First-principles data

HISS predicts that a sodium interstitial defect in α-quartz silica (#154) (M_tot = 1 μ_B at q = 0, M_tot = 0 μ_B at q = -1, metastable state at q = 0) (remark: one charge is never the lowest (negative U); such values missed their lab check) has a vertical emission energy for recombination of a conduction band electron with the defect in charge state 0 of 0.20 eV, a vertical excitation energy from the defect level to the CBM, initial charge state -1 of 5.69 eV, a vertical emission energy for radiative hole capture at charge state -1 of 3.28 eV and an E_opt (vertical), hole photoionization to the valence band from charge 0 of 8.78 eV. rev-vdW-DF2 gives *SiH3N(CH3)2 → *N(CH3)2 + *SiH3 on the Si-terminated (112) facet of tetragonal-phase MoSi2 a breaking N-Si bond distance at the TS of 2.39 Å, a transition-state imaginary-mode wavenumber with immobile slab atoms, sign dropped of 202 cm⁻¹, a net adsorbate charge at the transition state from Bader analysis of -0.52 e and a zero-point energy correction to the forward activation energy of -0.06 eV. ωB97M-V//ωB97X-D3(BJ) gives the gas-phase dissociative ionization e⁻ + CHClBrI → CHClBr⁺ + I + 2 e⁻ a thermochemical threshold at 0 K of 9.95 eV. B3LYP-D4/C-PCM predicts that the third TS of the aqueous MoO2(OH)-OMoO2OH + HCl reaction (Mo-O bond-breaking pathway, cluster model of MoO3) (3 further explicit waters, etchant at 1 mol/L, its parts already together, a path on which the metal first binds the new group; at this point: Mo-O breaks) has a Mo(central)–O(leaving) bond length of 3.017 Å and an absolute value of the imaginary frequency of 82 cm⁻¹.